Simulation summary

ZnMgSe₂ (#65), SL with (m, n) = (1, 1) | DFT (PBEsol) | formation energy: -0.89 eV/atom